| Formula | Symmetry | System | Functional | Remark | Result | measured |
|---|---|---|---|---|---|---|
| VNbTaO₆ | #102 | spins ferromagnetic | AM05 | - | density of states within about 0.4 eV of the Fermi energy 0.406 states/eV per atom; DOS spin polarization near EF 44.45 %; maximum atom-resolved spin moment 2.193 μB | - |
| MoCo₂Al | #225 | spins parallel | LDA | - | density of states within about 0.4 eV of the Fermi energy 1.186 states/eV per atom; DOS spin polarization near EF -14.18 %; maximum atom-resolved spin moment 0.767 μB | - |
| RuCo₂PtRh₂Al₆ | #25 | - | BLYP | - | density of states within about 0.4 eV of the Fermi energy 0.347 states/eV per atom | - |
| ordered MgTe₀.₂₅Se₀.₂₅S₂.₅ | #2 | at 1 GPa | SCAN | - | density of states within about 0.4 eV of the Fermi energy 0.219 states/eV per atom | - |
| Fe | #225 | spins parallel | MS-B86bl | - | density of states within about 0.4 eV of the Fermi energy 1.008 states/eV per atom; DOS spin polarization near EF 9.78 %; maximum atom-resolved spin moment 0.764 μB | Fe (γ, Fm-3m): ordered moment 0.7 μB (for Fe, neutron diffraction) |
| AlTeS | #14 | - | BEEF-vdW | doubtful | density of states within about 0.4 eV of the Fermi energy 0.212 states/eV per atom | - |
| Ti₄PtNiAl₆ | #44 | - | HSE06 | - | density of states within about 0.4 eV of the Fermi energy 0.463 states/eV per atom | - |
| Sc₂ZrNiCu₂Ga₃ | #38 | - | PBEsol | - | density of states within about 0.4 eV of the Fermi energy 0.521 states/eV per atom | - |
| MnTiSb₂ | #164 | spins up-up-down | PBEsol | - | density of states within about 0.4 eV of the Fermi energy 0.896 states/eV per atom; DOS spin polarization near EF -2.89 %; maximum atom-resolved spin moment 2.910 μB; relative total energy (ferromagnetic start = 0) 80.14 meV per Mn atom | - |
| Pd₂AuTl | #131 | at 2 GPa | PBEsol | - | density of states within about 0.4 eV of the Fermi energy 0.358 states/eV per atom | - |
| Hf₂Ta₃Al₆ | #65 | on the lattice of Ta3W2Al6 | r²SCAN | - | density of states within about 0.4 eV of the Fermi energy 0.570 states/eV per atom | - |
| Zr₂Ti₂Cr₃N₇ | #160 | - | optPBE-vdW | - | density of states within about 0.4 eV of the Fermi energy 0.402 states/eV per atom; DOS spin polarization near EF 4.97 %; maximum atom-resolved spin moment 2.379 μB | - |